DFT results

Task: estimate the DFT (LDA) result for CuGaI4 [I-4].
Answer: magnetization M 0.00 Bohr magnetons per atom

Q: What does Boltzmann equation in PET-MAD, on a structure that the potential relaxed and DFT didn't give for BeMgS2 [I-42d] (temperature: 300)?
A: The coherence fraction κC/κL at room temperature (MLIP, BTE) is 1.16 %, the 4ph share of the total scattering rate of heat-carrying phonons at room temperature (phonon BTE with an ML potential) is 6.2 %, the MLIP-BTE mean free path Λ50 at 50% thermal conductivity accumulation at room temperature is 88.5 nm, the lattice thermal conductivity along the a axis at room temperature from the Boltzmann transport equation with a machine learning interatomic potential is 25.98 W/(m K), the lattice contribution to the thermal conductivity along b at room temperature (Boltzmann transport, ML interatomic potential) is 25.98 W/(m K) and the κL along c at room temperature (MLIP-BTE) is 21.80 W/(m K).

Task: estimate the DFT-r2SCAN result for Ga2Zn3Cu [P4/mmm].
Answer: V/N 14.6 Å3/atom

Q: What does r2SCAN+rVV10 give for In2HgTe3Se [P1]?
A: The ΔEf is -0.42 eV atom⁻¹.

Q: What does DFT-r2SCAN give for the (11-22) surface of Y3Mg3N5 [P63/mmc]?
A: The ionization energy is 3.35 eV.

Q: What does DD-RSH-CAM give for C2H2B3N3 [R3m]?
A: The computed excess of the smallest direct bandgap over the fundamental bandgap at the DD-RSH-CAM level is 0.42 eV.

Q: What does r2SCAN, with independent particles give for Ni4FeTa2 [C2/m]?
A: The Im(ñ) of the film at 365 nm is 3.37 and the thin-film refractive index (n) at λ = 365 nm is 3.23.

Q: What does DFT-PBEsol give for Ta5Hf4C6 [Cm]?
A: The rigidity modulus is 157 GPa and the E is 388 GPa.